crystal & space group & method & remark & mixing enthalpy with respect to Pa-3 MgO$_2$ and Pa-3 MgTe$_2$ [meV/atom] \\
\hline
Mg$_4$Te$_5$O$_3$ & R3, #146 & DFT-r2SCAN & doubtful: the cell and its end members may not have kept one structure & 113.8 \\